Simulation summary

* hexagonal TbNiIn (P-62m): r²SCAN mean imaginary dielectric constant ε₂ due to interband transitions at wavelengths of 800 to 2500 nm 27
* Zr2ZnAl (Cmmm): r²SCAN mean imaginary dielectric constant ε₂ due to interband transitions at wavelengths of 800 to 2500 nm 35
* tetragonal Zr4NS (I41md): r²SCAN mean imaginary dielectric constant ε₂ due to interband transitions at wavelengths of 800 to 2500 nm 26
* WC-type MoC: r²SCAN mean imaginary dielectric constant ε₂ due to interband transitions at wavelengths of 800 to 2500 nm 8.3
* rhombohedral ScZrPt2Sn2 (R3m): r²SCAN mean imaginary dielectric constant ε₂ due to interband transitions at wavelengths of 800 to 2500 nm 9.1
* tetragonal Ca2NbIr4Ge3 (P-4m2): r²SCAN mean imaginary dielectric constant ε₂ due to interband transitions at wavelengths of 800 to 2500 nm 23
* rhombohedral PdAu6 (R-3m): r²SCAN mean imaginary dielectric constant ε₂ due to interband transitions at wavelengths of 800 to 2500 nm 16
* tetragonal Ti4MoSe4 (I4/m): r²SCAN mean imaginary dielectric constant ε₂ due to interband transitions at wavelengths of 800 to 2500 nm 32
* TiPdZn2 (F-43m): r²SCAN mean imaginary dielectric constant ε₂ due to interband transitions at wavelengths of 800 to 2500 nm 35
* orthorhombic Y3RhPd2InSn2 (Amm2): r²SCAN mean imaginary dielectric constant ε₂ due to interband transitions at wavelengths of 800 to 2500 nm 18
* tetragonal YZr2Si2 (P4/mbm): r²SCAN mean imaginary dielectric constant ε₂ due to interband transitions at wavelengths of 800 to 2500 nm 30
* tetragonal Mg3Ni2Pd (P4/mmm): r²SCAN mean imaginary dielectric constant ε₂ due to interband transitions at wavelengths of 800 to 2500 nm 26